DFT results

formula	symmetry	system	theory	result
HgIn<sub>2</sub>SnS<sub>6</sub> (mercury indium tin sulfide)	I4<sub>1</sub>/amd	-	r2SCAN	bulk modulus 56 GPa
CsHf<sub>2</sub>Ti<sub>4</sub>GaSi<sub>9</sub>Te<sub>2</sub>	P-4m2	-	r²SCAN+rVV10	mean surface energy of the equilibrium shape 0.58 J/m²; share of the equilibrium shape on its main form of face 74 %; flatness of the equilibrium shape 5.47; elongation of the equilibrium shape 1; sphericity of the equilibrium shape 0.58; formation energy of a 5 nm particle -0.540 eV per atom
kyanite-type Al2GeO5	P-1	-	r2SCAN	net moment 0.00 μB/atom
half-Heusler YPdSb	-	-	HSE06	calculated band gap 0.44 eV
Hf<sub>2</sub>Zr<sub>5</sub>B<sub>4</sub>N<sub>4</sub>	R-3m	(10-17) slab	r2SCAN	work function 3.48 eV
Tl<sub>2</sub>Ta<sub>2</sub>O<sub>7</sub> (thallium tantalum oxide)	Imma	-	r2SCAN	net moment 0.00 μB/atom
Ni<sub>9</sub>Al<sub>8</sub>Si<sub>8</sub> (nickel aluminum silicide)	F-43m	-	r2SCAN	energy of formation -0.53 eV/atom
CuTi<sub>4</sub>S<sub>8</sub> (copper titanium sulfide)	F-43m	-	r2SCAN	net moment 0.00 μB/atom